First-principles data

PET-OMat-S (machine-learned potential) run on NbMoSiC3 [P3m1], P3m1 order with 21% unlike pairs (remark: doubtful: a label or description may not fit the structure that was computed) finished: energy relative to the P3m1 ordering with 14% unlike pairs = -12.42 meV/atom